DFT results

1. BaV3O8 (P2_1/m, no. 11): r2SCAN+U+rVV10 heat of formation -2.66 eV per atom
2. Y2Co3Al9 (Cmcm): the RPA on formation and cohesion (on r2SCAN's orbitals) (remark: from ferromagnetic hcp Co) ΔE_f^RPA -0.58 eV per atom
3. (211) chalcopyrite CdGeP2 surface: r2SCAN meta-GGA specific surface energy 0.81 J/m^2
4. LaThH4 (P4/mmm): r2SCAN meta-GGA bulk modulus 80 GPa
5. Ga8SbAs7 (F-43m): r2SCAN+rVV10, quasi-harmonic to first order average linear CTE at 300 K (r2SCAN) 6.3 ppm/K, mean linear CTE (300–1000 K, r2SCAN) 6.8 ppm/K, r2SCAN Grüneisen parameter γ at 300 K 0.81, isochoric temperature derivative of pressure at 300 K from r2SCAN 1.34 MPa/K
6. Na2CrF4 (P2_1/c, no. 14): HSE06 hybrid DFT heat of formation -2.83 eV per atom
7. Hf2TcZn (Fm-3m), (111) surface: r2SCAN meta-GGA work function 3.57 eV
8. Y4Pd3Pb4 (R3): r2SCAN meta-GGA theoretical density 8.57 g cm⁻³, signed distance to the hull of all other phases (positive above) 261 meV/atom, atomization energy per atom 4.17 eV per atom, total DOS at the Fermi energy 0.44 per eV per atom
9. (201) Fe3Co surface (P4/mmm, no. 123): r2SCAN meta-GGA specific surface energy 2.81 J/m^2
10. Zr2MoO6 (P-1): HSE06 hybrid DFT calculated band gap 1.85 eV
11. CuAu-ordered GaAlAs2 (P-4m2): r2SCAN meta-GGA mean atomic volume 22.8 A^3/atom
12. MnPd3Zn12 (P4/mmm): r2SCAN meta-GGA bulk modulus 120 GPa
13. K2Mg3H8 (Cmmm): HSE06 hybrid DFT calculated band gap 3.85 eV
14. Ag2HgGeTeSe3 (Cm, no. 8): r2SCAN meta-GGA theoretical density 6.37 g cm⁻³, signed distance to the hull of all other phases (positive above) 25 meV/atom, atomization energy per atom 2.70 eV per atom
15. zinc-blende Ge0.5Si0.5: r2SCAN meta-GGA high-frequency dielectric constant ε_∞ (r2SCAN) 12.87
16. Li2AgSb (F-43m): r2SCAN+rVV10 theoretical density 5.67 g cm⁻³, signed distance to the hull of all other phases (positive above) 2 meV/atom, atomization energy per atom 2.79 eV per atom
17. Cs2TaCl6 (Fm-3m): r2SCAN meta-GGA strain at ultimate tensile strength (UTS) 24 %, ideal tensile strength along ⟨100⟩ 1.72 GPa
18. Sc5Co (Cmcm, no. 63): r2SCAN meta-GGA theoretical density 3.54 g cm⁻³, signed distance to the hull of all other phases (positive above) 46 meV/atom, atomization energy per atom 4.20 eV per atom, total DOS at the Fermi energy 0.78 per eV per atom
19. CaAl4 (I4/mmm, no. 139): r2SCAN meta-GGA theoretical density 2.35 g cm⁻³, signed distance to the hull of all other phases (positive above) 1 meV/atom, atomization energy per atom 3.52 eV per atom, total DOS at the Fermi energy 0.28 per eV per atom [lab value: CaAl4 (phase not stated): density = 2.33 g/cm³ (X-ray density)]
20. CaAs2 (Pna2_1, no. 33): diffusion Monte Carlo on cohesion (with LDA's fixed nodes) cohesive energy E_coh from diffusion quantum Monte Carlo 3.23 eV per atom
21. MgCN2 (R-3m, no. 166): derived from diffusion Monte Carlo on cohesion (with LDA's fixed nodes) and from the RPA on formation and cohesion (on r2SCAN's orbitals) RPA underbinding in the cohesive energy 0.26 eV per atom
22. V6C5 (P3112): r2SCAN meta-GGA heat of formation -0.66 eV per atom
23. perovskite SrBiO3: derived from DFT (r2SCAN) energy gap E_g of the r²SCAN calculation used as input to G₀W₀ 0.90 eV
24. YFeCo (Imma, no. 74): the RPA on formation and cohesion (on r2SCAN's orbitals) (remark: from ferromagnetic hcp Co) ΔE_f^RPA -0.131 eV per atom
25. Y3MgN (Imma): r2SCAN meta-GGA theoretical density 4.37 g cm⁻³, signed distance to the hull of all other phases (positive above) 0 meV/atom, atomization energy per atom 4.60 eV per atom, total DOS at the Fermi energy 0.52 per eV per atom
26. HgGa2Se3 (Pmma, no. 51), start: HSE06: derived from G₀W₀@HSE06 ΔE_g (G₀W₀ − HSE06) 0.32 eV
27. CoSbS (P2_13, no. 198): r2SCAN+rVV10 O2 mass uptake (step 1) 13.8 %
28. YMnB (P4/nmm), (001) surface: r2SCAN meta-GGA specific surface energy 0.86 J/m^2
29. (111) Sr2PbO4-type Mn2GeO4 surface: r2SCAN+U specific surface energy 0.99 J/m^2
30. Ta6Mo5Mn (Immm), (101) surface: r2SCAN meta-GGA specific surface energy 3.04 J/m^2
31. LaTh3N4 (Cmmm): the RPA on the volume (on r2SCAN's orbitals) equilibrium volume V_0 within the random phase approximation (RPA) 17.45 A^3/atom
32. (211) Ca4Rh7Bi6 surface (Im-3m, no. 229): r2SCAN meta-GGA work function 3.57 eV